Simulation summary

In4P3Sb [Amm2], (100)-plane biaxial strain: -0.75% by DFT (r2SCAN) -> lowest optical phonon frequency at Γ (imaginary shown as negative) 36.34 cm⁻¹